ordered YSc0.5In0.5N2 (space group Pmm2, no. 25); DFT-PBEsol; energy relative to the Pmmm ordering: -18.02 meV atom⁻¹
ordered PbS0.25Se0.25Te0.5 (space group Pmm2, no. 25); TPSS (remark: doubtful: it includes the strain energy of another functional's geometry); energy relative to the Pmmm ordering: -33.97 meV atom⁻¹
LaYMnRh2 (space group Imm2); optPBE-vdW (remark: doubtful: it includes the strain energy of another functional's geometry); energy relative to the Pmmm ordering: -2.726 meV atom⁻¹
Ni2MnFe (space group Pmm2); DFT-r2SCAN (remark: doubtful: it includes the strain energy of another functional's geometry); energy relative to the Pmmm ordering: 39.97 meV atom⁻¹
W2NiPt (space group I4/mmm); mBEEF (remark: doubtful: it includes the strain energy of another functional's geometry); energy relative to the Pmmm ordering: 14.30 meV atom⁻¹
VZnHgGa (space group I4/mmm, no. 139); r²SCAN+rVV10 (remark: doubtful: it includes the strain energy of another functional's geometry); energy relative to the Pmmm ordering: 3.331 meV atom⁻¹
Ta4VW (space group Pmma, no. 51); DFT-HSE06 (remark: doubtful: it includes the strain energy of another functional's geometry); energy relative to the Pmmm ordering: -3.469 meV atom⁻¹
ordered WMo2Al0.5Ga0.5 (space group P-1, no. 2), P-1 order; N12 (remark: doubtful: it includes the strain energy of another functional's geometry); energy relative to the Pmmm ordering: -0.511 meV atom⁻¹
ordered Mg0.5Cd0.5B2 (space group Cm, no. 8); BLYP (remark: doubtful: it includes the strain energy of another functional's geometry); energy relative to the Pmmm ordering: -4.798 meV atom⁻¹
PbCdSn2TeSe3 (space group Pmm2, no. 25); MACE-MPA-0 (machine-learned potential); energy relative to the Pmmm ordering: -4.030 meV atom⁻¹
Cs4AuH3 (space group Fmmm, no. 69), Fmm2 order; TPSSh (remark: doubtful: it includes the strain energy of another functional's geometry); energy relative to the Pmmm ordering: 1.904 meV atom⁻¹
Ti3TaMn4 (space group C2/m); AM05 (remark: doubtful: it includes the strain energy of another functional's geometry); energy relative to the Pmmm ordering: -2.527 meV atom⁻¹
Ba2AgAuIn (space group Pmmn, no. 59); PET-MAD-S 1.6 (machine-learned potential); energy relative to the Pmmm ordering: -1.949 meV atom⁻¹